Formula & Symmetry & Case & Method & Remark & Result \\
\hline
Pt-Al compound Pt$_2$Al & - & slab model of the (100) surface, approximately 11 Å thick & hybrid DFT (HSE06) & - & electronic density of states near the Fermi level (within about 0.2 eV) 0.265 states/eV per atom \\
D019 Ti$_3$Sn(10$\bar{1}$0) & - & t$_{film}$ = 15.2 Å & r2SCAN+SOC & - & electronic density of states near the Fermi level (within about 0.2 eV) 1.215 states/eV per atom \\
Zr-Fe compound Zr$_3$Fe & #123 & - & DFT-PBEsol & - & electronic density of states near the Fermi level (within about 0.2 eV) 1.104 states/eV per atom; average v$_F$ 3.153 10⁵ m/s; spin polarization ratio near the Fermi energy 2.46 %; Voigt–Reuss–Hill shear modulus 40.58 GPa; VRH-averaged elastic modulus E 108.8 GPa; stiffness matrix element C11 195.3 GPa \\
Mg3Zn2In & P4/mmm & (110) surface, 6.9 Å film & LDA (VWN) & doubtful & electronic density of states near the Fermi level (within about 0.2 eV) 0.367 states/eV per atom \\
platinum palladium germanide (PtPd$_2$Ge$_4$) & #166 & - & HSE03 & - & electronic density of states near the Fermi level (within about 0.2 eV) 0.314 states/eV per atom \\
FeAlGe & P4/nmm & - & HISS & - & electronic density of states near the Fermi level (within about 0.2 eV) 0.294 states/eV per atom \\
Ni-Zn-Al compound Ni$_4$ZnAl$_3$ & #123 & (110) slab, t$_{film}$ = 6.1 Å & SG4 & - & electronic density of states near the Fermi level (within about 0.2 eV) 0.469 states/eV per atom \\
indium telluride (In$_2$Te) & #63 & - & r2SCAN+SOC & - & electronic density of states near the Fermi level (within about 0.2 eV) 0.353 states/eV per atom \\
Ti-Nb-Mo-Ru compound TiNbMo$_4$Ru$_2$ & #166 & (11$\bar{2}$0) slab, t$_{film}$ = 4.4 Å & DFT (r2SCAN) & - & electronic density of states near the Fermi level (within about 0.2 eV) 1.012 states/eV per atom \\
Sr-Mg-Ag compound Sr$_6$MgAg & #139 & (100) slab, t$_{film}$ = 8.6 Å & DFT-PBEsol & - & electronic density of states near the Fermi level (within about 0.2 eV) 1.147 states/eV per atom \\
CdSn4Se5 & I4/mmm & - & DFT-PBEsol & - & electronic density of states near the Fermi level (within about 0.2 eV) 0.083 states/eV per atom; Voigt–Reuss–Hill shear modulus 27.16 GPa; VRH-averaged elastic modulus E 69.96 GPa; stiffness matrix element C11 89.48 GPa; stiffness matrix element C12 56.80 GPa; stiffness matrix element C13 16.48 GPa \\
Y-Pd-Al compound Y$_5$PdAl$_4$ & #123 & (110) slab, t$_{film}$ = 7.5 Å & hybrid DFT (HSE06) & - & electronic density of states near the Fermi level (within about 0.2 eV) 0.768 states/eV per atom \\